DFT (r2SCAN) run on Al [Fm-3m], interstitial B, most stable site, B next to 6 Al finished: QTAIM atomic charge q(B) = -3.57 e, boron atomic volume V from Bader partitioning = 22.1 Å^3
RPBE run on Co [P63/mmc], interstitial B, ferromagnetic, most stable site, B next to 6 Co finished: QTAIM atomic charge q(B) = -0.28 e, boron atomic volume V from Bader partitioning = 6.6 Å^3, atomic magnetic moment of boron = 0.12 Bohr magnetons, defect-induced change in the total magnetic moment = -1.8 Bohr magnetons
DFT (r2SCAN) run on GaN [P6_3mc], B substituting for Ga at an extrinsic stacking fault (ESF) on (0001), charge state 0 finished: QTAIM charge of B in the site adjacent to the fault plane = 2.19 e, distance between boron and its closest atom, for B on the site nearest the fault plane = 1.668 Å, Bader charge of B far from the fault = 2.19 e, nearest-neighbor distance of B far from the fault = 1.668 Å, relaxation volume at a bulk-like site far from the fault plane = -13.1 Å^3
DFT (r2SCAN) run on TiSi2 [Fddd], interstitial boron (B_i), most favorable position, B surrounded by 4 Si and 2 Ti atoms finished: QTAIM atomic charge q(B) = -2.17 e, boron atomic volume V from Bader partitioning = 13.3 Å^3
r2SCAN on r2SCAN+rVV10 geometries run on gaseous diborane (B2H6), B atom (bonded to 4 H and B; one of 2 alike), isolated-molecule calculation finished: atoms-in-molecules (AIM) charge on B in the ground state = 1.85 e, q_Bader(B) with the core hole (hole charge included) = -0.02 e
r2SCAN on r2SCAN+rVV10 geometries run on F-terminated amorphous Al2O3 (7.2 F nm⁻²), B atom (bonded to 3 Cl, and to O of the surface) of intact adsorbed BCl3, coverage = 0.90/nm2 (remark: one small patch, and a learned potential made the glass; the surface is metastable, as it has a lower form; partly dissociated, with a bond stretched by over 18%; at best metastable, as a reacted form is lower; a bond of the surface opens) finished: atoms-in-molecules (AIM) charge on B in the ground state = 2.12 e, q_Bader(B) with the core hole (hole charge included) = 1.03 e, ΔN_Bader of the adsorbate (core-hole state minus ground state, overestimates charge transfer) = 0.43
DFT (r2SCAN) run on 4H-SiC [P63mc], B on C's site next to interstitial O, 4H polytype, charge +1, on the C site with 4 Si at 1.89 Å, atom: B with 1 O at 1.38 Å and 2 Si at 1.89 Å, part of the defect finished: QTAIM atomic charge of B in the ground state = -0.50 e
DFT (r2SCAN) run on Ge, boron–hydrogen defect pair (B_Ge–H_i), at the measured lattice, charge 0, atom: B with 1 H at 1.31 Å and 3 Ge at 2.12 to 2.13 Å, part of the defect finished: QTAIM atomic charge of B in the ground state = 0.08 e
DFT (r2SCAN) run on Rh [Fm-3m], B migration by the interstitial mechanism, at the highest saddle for diffusion in three dimensions, B next to 4 Rh finished: QTAIM atomic charge q(B) = 0.89 e, boron atomic volume V from Bader partitioning = 4.6 Å^3
DFT (r2SCAN) run on BN [F-43m], interstitial H next to interstitial H, charge 0 finished: average Bader charge of 3 B atoms 4.0 Å from the defect center = 2.20 e
r2SCAN on r2SCAN+rVV10 geometries run on bare AlN(10-10), B atom (in BCl2; bonded to 2 Cl, and to N of the surface) of reacted BCl3 (split into BCl2 (on Al and N) and Cl (on Al)), coverage 1.08 per nm² (remark: other products may be lower; less sure, as electrons probably drifted into a level that the hole pulls down) finished: q_Bader(B) with the core hole (hole charge included) = 0.89 e, ΔN_Bader of the adsorbate (core-hole state minus ground state, overestimates charge transfer) = 0.99
r2SCAN on r2SCAN+rVV10 geometries run on NH2/NH-terminated β-Si3N4(0001) with 6.0 NH2 nm⁻² and 6.0 NH nm⁻², B atom (in B2H5; bonded to 3 H and B, and to N of the surface; one of 2 alike) of the adsorbed product of the step N-H* + B2H6 → N-B2H5* + H2, coverage = 0.67/nm2 (remark: the product may have lower forms) finished: atoms-in-molecules (AIM) charge on B in the ground state = 1.90 e, q_Bader(B) with the core hole (hole charge included) = 0.24 e, ΔN_Bader of the adsorbate (core-hole state minus ground state, overestimates charge transfer) = 0.57
DFT (r2SCAN) run on TaN [P-6m2], B at a vacancy trap on the N sublattice, nearest neighbors of B: 6 Ta finished: QTAIM atomic charge q(B) = -1.32 e, boron atomic volume V from Bader partitioning = 10.0 Å^3
DFT (r2SCAN) run on Ni3Si [Pm-3m], interstitial boron (B_i), most stable position, B coordination: 6 Ni finished: QTAIM atomic charge q(B) = 0.01 e, boron atomic volume V from Bader partitioning = 5.4 Å^3
r2SCAN on r2SCAN+rVV10 geometries run on clean (111) surface of iridium, B atom (in BH; bonded to H, and to 3 Ir of the surface) of reacted BH3 (split into BH (on Ir) and 2 × H (on Ir)), coverage = 0.98/nm2 (remark: other products may be lower) finished: atoms-in-molecules (AIM) charge on B in the ground state = 1.02 e, q_Bader(B) with the core hole (hole charge included) = -0.33 e, ΔN_Bader of the adsorbate (core-hole state minus ground state, overestimates charge transfer) = 1.65
r2SCAN on r2SCAN+rVV10 geometries run on Ru(0001)-(2×2) with 0.25 ML of O in hcp sites, B atom (bonded to 4 H and B, and to Ru of the surface) of intact adsorbed B2H6, coverage = 0.99/nm2 (remark: at best metastable, as a reacted form is lower) finished: atoms-in-molecules (AIM) charge on B in the ground state = 1.77 e, q_Bader(B) with the core hole (hole charge included) = -0.21 e, ΔN_Bader of the adsorbate (core-hole state minus ground state, overestimates charge transfer) = 0.74
DFT (r2SCAN) run on monoclinic HfO2 [P2_1/c], interstitial boron (B_i), charge -1, atom: B with 1 O at 1.41 Å and 3 Hf at 2.31 to 2.42 Å, part of the defect finished: QTAIM atomic charge of B in the ground state = 0.07 e
DFT (r2SCAN) run on AlNi [Pm-3m], interstitial boron (B_i), most favorable position, B surrounded by 2 Ni and 4 Al atoms finished: QTAIM atomic charge q(B) = -1.70 e, boron atomic volume V from Bader partitioning = 12.8 Å^3
DFT (r2SCAN) run on Cu [Fm-3m], interstitial boron (B_i), supercell, N_sites = 108 (remark: the lone B has another site of nearly the same energy) finished: QTAIM atomic charge q(B) = -0.25 e, closest B-Cu contact = 1.94 Å, B coordination number (CN) = 6, Ω_rel = 10.2 Å^3, mean diagonal elastic dipole component (P_11 + P_22 + P_33)/3 = 10.4 eV
r2SCAN on r2SCAN+rVV10 geometries run on Si(100)-(2×1), with one H on each dimer atom, B atom (in B2H5; bonded to 4 H and B) of the adsorbed product of the step Si-H* + B2H6 → Si-B2H5* + H2, coverage 0.85 per nm² (remark: the product may have lower forms; less sure, as electrons probably drifted into a level that the hole pulls down) finished: q_Bader(B) with the core hole (hole charge included) = -0.10 e, ΔN_Bader of the adsorbate (core-hole state minus ground state, overestimates charge transfer) = 0.46
DFT (r2SCAN) run on TiN [Fm-3m], B trapped at a vacancy of Ti, B next to 3 N finished: QTAIM atomic charge q(B) = 2.14 e, boron atomic volume V from Bader partitioning = 2.3 Å^3
DFT (r2SCAN) run on TaC [Fm-3m], interstitial boron (B_i), most favorable position, B surrounded by 3 C and 1 Ta atoms finished: QTAIM atomic charge q(B) = 0.95 e, boron atomic volume V from Bader partitioning = 3.8 Å^3
DFT (r2SCAN) run on B_i in amorphous TiN, relaxation started from the biggest holes in the network, averaged over sites (remark: a learned potential made the glass) finished: Bader charge of B at the saddle point of the lowest-barrier hop = 1.36 e, Bader atomic volume of B at the saddle point of the lowest-barrier jump = 4.7 Å^3, local moment on the B atom at the top of the lowest migration barrier = 0.0 Bohr magnetons, nearest-neighbor distance of B at the saddle point of the lowest-barrier hop = 1.44 Å
r2SCAN on r2SCAN+rVV10 geometries run on hydroxylated wurtzite ZnO(0001) surface with 5.6 OH per nm² in bridge sites, B atom (in BCl; bonded to Cl, and to 2 O of the surface) of reacted BCl3 (split into BCl (on O) and 2 × Cl (on Zn)), coverage = 0.92/nm2 (remark: the slab has an unscreened polarization field; other products may be lower) finished: atoms-in-molecules (AIM) charge on B in the ground state = 2.27 e, q_Bader(B) with the core hole (hole charge included) = 1.65 e, ΔN_Bader of the adsorbate (core-hole state minus ground state, overestimates charge transfer) = 0.90